{"compound": "Si", "system": "B_Si–V_Si complex, at the global minimum of its migration energy profile", "method": "r²SCAN", "remark": "a rival form or path lies close; this method missed its lab check", "Ω_rel at q = 0 [Å^3]": -21.5}
{"compound": "4H-SiC", "space_group": "P63mc", "system": "B on Si's site next to O on C's site, in its lowest form at each charge", "method": "HSE", "remark": "not checked against measurements", "Ω_rel at q = 0 [Å^3]": -5.6, "formation energy sensitivity to equibiaxial tensile strain in the (001) plane for the defect with charge 0, ∂E_form/∂ε [meV/%]": 82, "lowest slope of formation energy vs. tensile strain among defect orientations, uniaxial stress along [100], charge 0 [meV/%]": -15, "highest slope of formation energy vs. tensile strain among defect orientations, uniaxial stress along [100], charge 0 [meV/%]": 127}
{"compound": "baddeleyite-type HfO2", "system": "Mg_Hf–Cu_i complex, ground-state configuration in each charge state", "method": "HSE", "remark": "not checked against measurements", "relaxation volume ΔV_rel of the +1 charge state, Fermi energy at the valence band edge [Å^3]": 4.2, "relaxation volume at charge +1, Fermi level at the bottom of the conduction band [Å^3]": 4.2, "rate of change of the formation energy with equibiaxial tensile strain in (001), charge +1, Fermi level at the top of the valence band [meV/%]": -71, "dE_f/dε (uniaxial stress ∥ [100], tensile ε > 0, q = +1, EF = E_VBM) [meV/%]": -56}